First-principles data

formula	symmetry	system	theory	remark	¹³C isotropic hyperfine parameter a_iso [MHz]	¹³C anisotropic hyperfine parameter b (A∥ = a + 2b) [MHz]
C	Fd-3m, cubic	substitutional beryllium paired with substitutional oxygen (Be_{C}–O_{C}), charge -1, spin 1/2, about Cs symmetry, nucleus: C with 4 C at 1.53 to 1.55 Å, 2.33 Å from the atom with the most spin	r²SCAN on HSE06 geometries	in a test radical the isotropic part was over 25% off the all-electron value	39.2	3.91
4H-SiC	P63mc	Mg on Si's site next to S on C's site, 4H polytype, charge +1, spin 1/2, on the quasi-cubic site of C and the quasi-cubic site of Si, about C1 symmetry, nucleus: C with 4 Si at 1.88 to 1.90 Å, 2.84 Å from the atom with the most spin	r²SCAN on HSE06 geometries	in a test radical the isotropic part was over 25% off the all-electron value	17.5	10.4